Calculated properties

PBEsol predicts that La2O3 [P6/mmm] (-2% biaxial strain in the (0001) plane) has an elastic strain energy of 10.02 meV atom⁻¹ and a mean biaxial stress (tension positive) of -3.480 GPa.